Calculated properties

1. (11-20)-oriented KScSe2 surface [R-3m, #166], film thickness 3.9 Å: DFT (LDA) VBM depth below vacuum 5.37 eV
2. InAlAsSb [P3m1], (11-20) surface, 10.8 Å film: hybrid DFT (HSE06) VBM depth below vacuum 5.17 eV
3. (100)-oriented europium hydride bromide surface [P4/nmm, #129], film thickness 4.1 Å: DFT (PBEsol) VBM depth below vacuum 3.32 eV
4. Pb5SnTe6 [C2/m], (010) surface, 20.4 Å film: hybrid DFT (HSE06) VBM depth below vacuum 4.69 eV
5. (11-20)-oriented ordered In0.25Ga0.75P0.75Sb0.25 surface [P3m1, #156], film thickness 4.0 Å: DFT (PBEsol) VBM depth below vacuum 5.51 eV
6. (100)-oriented Al2InNP2 surface [Imm2, #44], film thickness 3.8 Å: hybrid DFT (HSE06) VBM depth below vacuum 6.38 eV
7. Cs2MnSnTe4 [Fddd], (001) surface, 12.7 Å film: DFT (PBEsol) VBM depth below vacuum 4.14 eV
8. (11-20)-oriented As2In5N2Sb surface [R3m, #160], film thickness 8.0 Å: vdW-DF2 VBM depth below vacuum 4.97 eV